Calculated properties

r²SCAN on HSE06 geometries predicts that the Ge–Fe complex (Ge_Ga–Fe_Ga) in α-GaN (charge +1, spin 5/2, about Cs symmetry, nucleus: N with 1 Ge at 1.88 Å, 2 Ga at 1.98 Å and 1 Fe at 2.01 Å, 2.01 Å from the atom with the most spin) (remark: in a test radical the isotropic part was over 25% off the all-electron value) has a ¹⁴N Fermi contact hyperfine constant of 5.92 MHz and a ¹⁴N anisotropic hyperfine constant b (A∥ = a + 2b) of 1.06 MHz. DD-PBE0 on HSE06 geometries gives the Mg–Li complex (Mg_Al–Li_Al) in wurtzite AlN (No. 186) (charge -1, spin 1, about Cs symmetry, nucleus: N with 2 Al at 1.85 Å, 1 Mg at 2.02 Å and 1 Li at 2.15 Å, with the most spin) a ¹⁴N Fermi contact hyperfine constant of 9.17 MHz, a ¹⁴N anisotropic hyperfine constant b (A∥ = a + 2b) of 17.3 MHz, a C_Q(¹⁴N) of 5.94 MHz and a spin density integrated over the atom's Voronoi cell of 0.763 electrons. DD-PBE0 on HSE06 geometries predicts that the vacancy–Si complex (V_B–Si_B) in h-BN (No. 194) (at the measured lattice, charge -1, spin 1/2, about C1 symmetry, nucleus: N with 3 B at 1.43 to 1.47 Å, 2.43 Å from the atom with the most spin) has a ¹⁴N Fermi contact hyperfine constant of 10.8 MHz, a ¹⁴N anisotropic hyperfine constant b (A∥ = a + 2b) of 1.78 MHz, a C_Q(¹⁴N) of 0.13 MHz and a spin density integrated over the atom's Voronoi cell of 0.028 electrons.